First-principles data

According to r2SCAN meta-GGA, PbAl2S4 (P4/nbm) has an E_f of -1.1 eV per atom. At the DFT-LDA level, CaMgAgAu4 (#119) (remark: doubtful: it includes the strain energy of another functional's geometry) shows an E_f of -0.5 eV per atom. At the DFT (PBEsol) level, ZnCdHgS3 (#9) shows an E_f of -0.6 eV per atom. According to rSCAN, RbSc2F7 (Cmmm) (remark: doubtful: it includes the strain energy of another functional's geometry) has an E_f of -4.1 eV per atom. At the PET-OMat-S (machine-learned potential) level, Li2TiN2 (#164) shows an E_f of -1.1 eV per atom. At the r²SCAN-L level, Ba2Au5Ag5 (#47) (remark: doubtful: it includes the strain energy of another functional's geometry) shows an E_f of -0.4 eV per atom. According to TM, Zn3V2O8 (Cmce) (remark: doubtful: it includes the strain energy of another functional's geometry) has an E_f of -2.0 eV per atom. According to r2SCAN meta-GGA, Sc5RhAu4 (#123) has an E_f of -0.9 eV per atom. At the HSE06 hybrid DFT level, Mg3Ir2PtIn3 (P-62m) (remark: doubtful: it includes the strain energy of another functional's geometry) shows an E_f of -0.5 eV per atom. According to HSE06 hybrid DFT, In3GaAl2N6 (#5) has an E_f of -0.5 eV per atom. According to MS-PBEl, ZrNi3Ge2 (#194) (remark: doubtful: it includes the strain energy of another functional's geometry) has an E_f of -0.6 eV per atom. At the r2SCAN meta-GGA level, Hf4Ir4Co4Zn3In (#215) (remark: doubtful: it includes the strain energy of another functional's geometry) shows an E_f of -0.6 eV per atom. According to r²SCAN+D4, BaZnCl4 (Pbcn) has an E_f of -2.2 eV per atom. At the DFT (PBEsol) level, ordered W0.75Mo0.25 (#129) shows an E_f of 0.0 eV per atom. At the SOGGA level, Ba2IrPtGe (P4/nmm) (remark: doubtful: it includes the strain energy of another functional's geometry) shows an E_f of -0.5 eV per atom. According to PBEsol+D3(BJ), SrGe2 (#166) (remark: doubtful: it includes the strain energy of another functional's geometry) has an E_f of -0.6 eV per atom. At the r²SCAN+D3(BJ) level, In4Ga2Te3Se3 (#8) shows an E_f of -0.5 eV per atom. At the DFT (PBEsol) level, Ti5Ni6Al (#71) shows an E_f of -0.4 eV per atom. According to DFT (PBEsol), CuBSSe (I212121) has an E_f of -0.3 eV per atom. At the MACE-MPA-0 (machine-learned potential) level, TiRu4SiGe2 (#47) shows an E_f of -0.5 eV per atom. According to PET-OMat-S (machine-learned potential), Ba2LiAg3In3Ge (#115) (remark: doubtful: it relaxed to a cell whose proportions differ from the given one's by over 8%) has an E_f of -0.3 eV per atom. According to MACE-MPA-0 (machine-learned potential), TiSn2Pt2Se10 (#12) (remark: doubtful: it includes the strain energy of another functional's geometry) has an E_f of -0.5 eV per atom. At the DFT (PBEsol) level, TaPt14Cu (#123) shows an E_f of -0.2 eV per atom. At the DFT (PBEsol) level, Ti2Pd2InBi (#122) shows an E_f of -0.4 eV per atom.